Calculated properties

Formula, Space group, Case, Theory, Remark, Result
PrZnAl, C2/m, (001) surface, DFT-r2SCAN, "on (001), with the saddle 1.04 eV below the gas", CO2 dissociation barrier starting from the gas-phase molecule at the r2SCAN level 0.00 eV
YCu9Sn2(110) surface, P4/mbm, -, DFT-r2SCAN, "on the Cu2Sn side of (110), with the saddle 0.38 eV below the gas", CO2 dissociation barrier starting from the gas-phase molecule at the r2SCAN level 0.00 eV
SrSm2FeSe5(112) surface, I4/mcm, -, DFT-r2SCAN, "on (112), C next to Fe, O to Fe and Sm", CO2 dissociation barrier starting from the gas-phase molecule at the r2SCAN level 1.304 eV; r2SCAN final-state (FS) energy of CO2 split into neighbouring adsorbates 0.88 eV; transition-state energy E_TS for dissociative adsorption of CO2 (r²SCAN) 1.30 eV
orthorhombic RhSi(011) surface, -, -, DFT-r2SCAN, "on (011), nearest to Si", CO2 dissociation barrier starting from the gas-phase molecule at the r2SCAN level 0.24 eV
Sc2Ni6Ge(001) surface, C2/m, -, DFT-r2SCAN, "on (001), with the saddle 1.21 eV below the gas", CO2 dissociation barrier starting from the gas-phase molecule at the r2SCAN level 0.00 eV
CePdAs(10-12) surface, P63/mmc, -, DFT-r2SCAN, "on (10−12), with the saddle 0.87 eV below the gas", CO2 dissociation barrier starting from the gas-phase molecule at the r2SCAN level 0.00 eV
Ca2Hg7(0001) surface, P-3m1, -, DFT-r2SCAN, "on (0001), C next to Hg, O to Ca", CO2 dissociation barrier starting from the gas-phase molecule at the r2SCAN level 1.778 eV; r2SCAN CO2* dissociation barrier 1.86 eV; transition-state energy E_TS for dissociative adsorption of CO2 (r²SCAN) 1.78 eV
Y3Cu4Ge4(121) surface, Immm, -, DFT-r2SCAN, "on (121), with the saddle 0.61 eV below the gas", CO2 dissociation barrier starting from the gas-phase molecule at the r2SCAN level 0.00 eV